Calculated properties

TiSi2/CdSe(000-1) Schottky contact / r2SCAN with HSE06 band edges (remark: this method failed a lab check: a barrier's change between two contacts on one III–V crystal; this method failed a lab check: a barrier's change between two nitrides or other such compounds on Si or Ge) / electron barrier height: 0.21 eV / hole barrier height: 1.20 eV
cubic AlAs(111)A/rhombohedral CdCl2(0001) heterojunction / r2SCAN+rVV10 with HSE06 band edges / valence band discontinuity ΔEv (positive if higher in AlAs): 4.30 eV / conduction band discontinuity ΔEc (positive if higher in AlAs): 1.42 eV
hexagonal YSi2(10-10) on top of hexagonal TaS2(0001) / r2SCAN+rVV10 / interface separation energy: 0.78 J m-2 / minimum interfacial distance: 2.30 Å / work function difference (YSi2 minus TaS2): -1.56 eV
a-Er2Si2O7–4H-SiC interface / DFT (r2SCAN) (remark: a learned potential made the glass) / density of the dielectric: 5.603 g/cm3 / high-frequency dielectric constant of the insulator: 2.961
cubic TiC(100) on top of cubic LiBr(100) / r2SCAN+rVV10 / minimum interfacial distance: 2.37 Å / interface dipole (ID): 0.00 eV
orthorhombic AlTaO4(010)/tetragonal MgSb2O6(100) heterojunction / r2SCAN+rVV10 with HSE06 band edges / valence band discontinuity ΔEv (positive if higher in AlTaO4): 0.82 eV / conduction band discontinuity ΔEc (positive if higher in AlTaO4): 2.53 eV
orthorhombic Ag2GeS3(100)/cubic ScAuSn(110) heterojunction / r2SCAN+rVV10 with HSE06 band edges / valence band discontinuity ΔEv (positive if higher in Ag2GeS3): -0.92 eV / conduction band discontinuity ΔEc (positive if higher in Ag2GeS3): 0.54 eV
rhombohedral Ni3Se2(10-11) on top of cubic LiZnP(110) / r2SCAN+rVV10 / minimum interfacial distance: 2.28 Å / interface dipole (ID): 1.07 eV